At the PET-OMAD-S (machine-learned potential) level, SnHgCu2S2Se2 (space group P1) shows a volume of 22.3 Å³ per atom. At the DFT-LDA level, selenium at the bismuth position (Se_Bi) in Ba4PBiO (space group I4mm) (substitution level 1/5) shows a calculated widest gap near the Fermi level of 0.866 eV and a calculated gap between filled and empty levels of 0.000 eV. According to GGA-PBEsol, RuZr6Si2 (space group P-62m) has an elastic constant C33 of 149.8 GPa, an elastic constant C44 of 69.68 GPa, a Poisson's ratio (Hill average) of 0.331, a longitudinal speed of sound in a polycrystal of 5.432 km/s, a transverse speed of sound in a polycrystal of 2.733 km/s and an elastic Debye temperature of 341.3 K. At the rVV10 level, chlorine at the sulfur position (Cl_S) (site 2 of 7) in MoW3S7Te (space group P3m1) (substitution level 1/28) (remark: doubtful) shows a net spin moment of the cell of 0.164 μB and a largest spin moment on one atom of 0.048 μB. According to SCAN+rVV10, a (100)-oriented Ag2TeI4 surface (space group I4/m) (12.0 Å slab) has an ionization energy of 6.26 eV. According to SevenNet-0 (machine-learned potential), copper at the cadmium position (Cu_Cd) in CdO (space group Fm-3m) (substitution level 1/16) has a substitution energy of 1.54 eV. According to GGA-PBEsol, AgYCaS3 (space group P21/m) has a lowest optical phonon at the zone centre (negative if imaginary) of 49.17 cm⁻¹. According to r²SCAN, the (100) surface of BaIrSnGe (space group P4/nmm) (4.2 Å film) has a mean distance to the nearest neighbour of 2.590 Å, a distance between the film's outermost nuclei of 3.425 Å and a shortest distance between two atoms of 2.311 Å. At the r2SCAN+rVV10 level, a neutral gallium monovacancy (V_Ga) (site 3 of 6) in Ga6InAs6Sb (space group Cm) (cell size N_atoms = 42) (remark: doubtful) shows a net spin moment of the cell of 1 μB and a largest spin moment on one atom of 0.197 μB. According to HSE, the (311) surface of L12 Pt3In (space group Pm-3m) (3.6 Å film) has a calculated band gap of 0.00 eV. In the lab, bulk Pt3In (Cu3Au type, Pm-3m) shows a band gap of 0 eV (a metal, no gap). At the GGA-PBEsol level, InWO4 (space group I41/a) shows a volume of 12.1 Å³ per atom. According to HSE, arsenic at the tellurium position (As_Te) in Cd2Mg2S3Te (space group R3m) (substitution level 1/4) (remark: doubtful) has a calculated widest gap near the Fermi level of 1.048 eV, a net spin moment of the cell of 0.000 μB and a largest spin moment on one atom of 0.000 μB.